Computed values

We ran PBEsol+D3(BJ) on a Cd_In center in In2GaAlO6 (space group P-6m2, hexagonal) (1 in every 6 substituted) (remark: doubtful: it includes the strain energy of another functional's geometry) and found that its substitution energy is 2.9 eV. We ran PBE+D3(BJ) on an As_Se center (site 7 of 7) in Nb2W2SSe7 (space group Pm, monoclinic) (1 in every 14 substituted) and found that its substitution energy is 1.6 eV. When a S_Se center (3-fold site) in Chevrel-phase Mo6InSe8 (1 in every 16 substituted) is calculated with GGA-PBEsol, the substitution energy is -0.5 eV. We ran GGA-PBEsol on a Mo_Nb center in TiNbAl6 (space group Cmmm, orthorhombic) (1 in every 4 substituted) and found that its substitution energy is 0.4 eV. We ran SevenNet-0+D3(BJ) (machine-learned potential) on K substituting for Na in NaLiTaNbO6 (space group R3) (1 in 4) and found that its substitution energy is 0.5 eV. We ran LDA on a Pb_In center in tetragonal AgInSe2 (1 in every 8 substituted) (remark: doubtful: it includes the strain energy of another functional's geometry) and found that its substitution energy is 1.1 eV. We ran PET-OMAD-S (machine-learned potential) on a Br_Te center (site 4 of 8) in VMo3Te8 (space group Pm, monoclinic) (1 in every 16 substituted) (remark: doubtful: it includes the strain energy of another functional's geometry) and found that its substitution energy is -0.4 eV. When Sb substituting for Zr in HfTiZr2O8 (space group C222) (1 in 6) is calculated with GGA-PBE (remark: doubtful: it includes the strain energy of another functional's geometry), the substitution energy is 8.4 eV.